Simulation summary

- Mo(CO)6 on am-SiO2 with a surface Si-CH3 concentration of 4.1×10¹⁴ cm⁻², coverage 0.69 per nm², intact: rev-vdW-DF2//r2SCAN+rVV10 (remark: not checked against measurements; one small patch, and a learned potential made the glass) adsorption energy (negative if bound) -0.46 eV